Calculated properties

LDA predicts that HfZr3Fe4Cu2 [P1, No. 1] (remark: doubtful: it includes the strain energy of another functional's geometry) has a ΔH_mix relative to Zr2Fe2Cu (C2/c) and Hf2Fe2Cu (C2/c) of 0.848 meV/atom.